First-principles data

According to LC-ωPBE-D3(BJ)/SMD//B3LYP-D4, aqueous-phase silicon–nitrogen bond hydrolysis assisted by H3PO4 in silicon nitride modeled as the Si(NH2)3-NHSiH3 cluster (3 added explicit waters, c(etchant) = 1 mol/L, along the associative path) (remark: this method missed its lab check; in ωB97M-V/SMD it lies below a neighboring minimum, so is no barrier from that side) has a free energy of the hydrogen-transfer transition state TS2 with respect to the isolated reactants at 25 °C of -13.7 kJ/mol, a free energy of the third transition state (3 hydrogen transfers) relative to the isolated reactants at 25 °C of -19.7 kJ/mol and a ΔG(isolated reactants → H-transfer TS4) at 25 °C of -55.2 kJ/mol. At the optB88-vdW//r2SCAN+rVV10 level, the reaction Ru(EtCp)(dmpd) → Ru(dmpd)* + EtCp* (Ru(EtCp)(dmpd) = (2,4-dimethylpentadienyl)(ethylcyclopentadienyl)ruthenium) at a full inhibitor layer of trimethoxy(propyl)silane (bound by Si(nPr)(OMe)3 → SiC5H13O2* + CH3O*; 1.7 per nm²) on clean TiN(100) (1.78 nm² surface unit cell) (remark: not checked against measurements; from a constrained structure, not a true saddle) shows a transition-state energy referenced to the reactants at infinite separation of 2.49 eV and an E_TS(inhibited) − E_TS(uninhibited), each at its best site of 2.30 eV.